Computed values

Task: estimate the LDA result for Mg2SnSiAs4 in I-4.
Answer: mean electron effective mass 0.10 m_e

Q: What does HSE06 give for Al4HgAs4S in R3m?
A: The mean electron effective mass is 0.15 m_e.

Task: estimate the r2SCAN result for AlAuS2 in P42/m.
Answer: mean electron effective mass 0.57 m_e

Task: estimate the HSE06 result for Cd2Mg2TeS3 in Cm.
Answer: mean electron effective mass 0.21 m_e

Q: What does rev-vdW-DF2 give for MoScN3 in Ama2?
A: The mean electron effective mass is 1.00 m_e.

Task: estimate the r2SCAN result for TaInF6 in R-3 (remark: doubtful).
Answer: mean electron effective mass 3.30 m_e

Task: estimate the PBEsol result for InIrZrMg in F-43m.
Answer: mean electron effective mass 1.05 m_e

Q: What does AM05 give for LiNaTe in F-43m?
A: The mean electron effective mass is 0.24 m_e.

Task: estimate the PBEsol result for ordered Rb0.5Li0.5I in Immm.
Answer: mean electron effective mass 0.32 m_e

Task: estimate the r2SCAN result for In2CdSiO6 in R-3.
Answer: mean electron effective mass 0.24 m_e

Q: What does PBEsol give for Rb2TeF4Br2 in I4/mmm (remark: doubtful)?
A: The mean electron effective mass is 0.53 m_e.

Task: estimate the BLYP result for In3SiCN3 in Pm.
Answer: mean electron effective mass 0.14 m_e

Q: What does HSE06 give for strontium zinc oxide in P3121?
A: The mean electron effective mass is 0.37 m_e.

Q: What does r2SCAN give for Al2Ga3InP6 in Pmm2 (remark: doubtful)?
A: The mean electron effective mass is 0.31 m_e.

Q: What does PBEsol give for Al2Cs2P2S in C2/m?
A: The mean electron effective mass is 0.40 m_e.

Q: What does HSE06 give for YTlGeCl6 in P312?
A: The mean electron effective mass is 1.72 m_e.

Q: What does PBEsol give for Li5LuF8 in I-4m2?
A: The mean electron effective mass is 0.72 m_e.

Q: What does r2SCAN+D3(BJ)-ATM give for IrRbCs2H6 in Fm-3m?
A: The mean electron effective mass is 0.75 m_e.

Q: What does r2SCAN+D3(BJ) give for Sn2HfS5Se in Cm?
A: The mean electron effective mass is 0.82 m_e.

Task: estimate the r2SCAN result for ZrSi2C3 in Pmm2.
Answer: mean electron effective mass 0.37 m_e

Q: What does r2SCAN give for Cu4Ca2Te3Se in Cm?
A: The mean electron effective mass is 0.21 m_e.

Q: What does LDA give for Al2GaScN4 in Pmm2?
A: The mean electron effective mass is 0.52 m_e.

Q: What does HSE06 give for Sn2AcKSe4 in I4/mmm?
A: The mean electron effective mass is 0.12 m_e.

Q: What does MGGAC give for ScTlGeI6 in P312 (remark: doubtful)?
A: The mean electron effective mass is 2.66 m_e.

Q: What does r2SCAN+rVV10 give for RhRb4O4 in C2/m (remark: doubtful)?
A: The mean electron effective mass is 3.62 m_e.

Task: estimate the BEEF-vdW result for MgCd2HgTe4 in Pm.
Answer: mean electron effective mass 0.05 m_e

Q: What does HISS give for FrNa2TaO4 in I-42m?
A: The mean electron effective mass is 0.49 m_e.

Task: estimate the r2SCAN result for Bi2ZnCaBa in Cmc21.
Answer: mean electron effective mass 0.26 m_e

Q: What does PBEsol give for Fr2RbH3 in I4/mmm?
A: The mean electron effective mass is 0.41 m_e.

Task: estimate the PBEsol result for Li2NbBiO6 in R-3.
Answer: mean electron effective mass 0.70 m_e

Q: What does r2SCAN give for CuLaMgP2 in P3m1?
A: The mean electron effective mass is 0.53 m_e.

Task: estimate the PBEsol result for CaRhO6I in P312.
Answer: mean electron effective mass 1.09 m_e